| Formula | Symmetry | Case | Theory | Remark | Surface energy γ [J/m²] |
|---|---|---|---|---|---|
| tetragonal Rb2MgCl2I2(100) | I4/mmm, tetragonal | 7.6 Å thick layer | DFT-PBEsol | - | 0.21 |
| tetragonal Co3PdNi2(110) | P4/mmm, tetragonal | 5.3 Å thick layer | DFT-HSE06 | doubtful: it includes the strain energy of another functional's geometry | 1.36 |
| orthorhombic YScGe2(110) | Pmc2_1, orthorhombic | 9.4 Å thick layer | DFT-PBEsol | - | 1.42 |
| Cs2MnBr6 | Fm-3m | (110) surface, 11.2 Å film | DFT-r2SCAN | - | 0.12 |
| Cr5Mn | C2/m | (110) surface, 10.6 Å film | DFT (LDA) | doubtful: it includes the strain energy of another functional's geometry | 4.10 |
| tetragonal TaNbSn(100) | I4mm, tetragonal | 8.8 Å thick layer | DFT (LDA) | doubtful: it includes the strain energy of another functional's geometry | 2.33 |
| Sc4Co2Au | R-3m | (0001) surface, 14.2 Å film | DFT-PBEsol | - | 1.26 |
| VP4 | C2/c | (001) surface, 8.1 Å film | MS1 | doubtful: it includes the strain energy of another functional's geometry | 0.96 |
| orthorhombic TaIr2(010) | Cmmm, orthorhombic | 12.0 Å thick layer | SCAN+rVV10 | doubtful: it includes the strain energy of another functional's geometry | 3.70 |
| TiSi2-type RuAl2(100) | - | 10.6 Å thick layer | SevenNet-l3i5 (machine-learned potential) | - | 1.89 |
| trigonal Rb2AgCoCl6(10-10) | P-3m1, trigonal | 5.9 Å thick layer | TM | doubtful: it includes the strain energy of another functional's geometry | 0.15 |
| orthorhombic Fe3Ni(100) | Immm, orthorhombic | 8.6 Å thick layer | DFT-r2SCAN | doubtful: it includes the strain energy of another functional's geometry | 2.45 |
| TiIrCoGe | I-4m2 | (100) surface, 9.6 Å film | DFT (LDA) | doubtful: it includes the strain energy of another functional's geometry | 2.54 |
| orthorhombic SrI2(010) | Pbca, orthorhombic | 7.6 Å thick layer | PBEsol+D3(BJ) | doubtful: it includes the strain energy of another functional's geometry | 0.25 |
| orthorhombic Ag2ZnGeS4(110) | Pmn2_1, orthorhombic | 10.2 Å thick layer | DFT-PBEsol | - | 0.23 |
| AlTiSiN | P63mc | (10-10) surface, 9.8 Å film | SOGGA | doubtful: it includes the strain energy of another functional's geometry | 1.66 |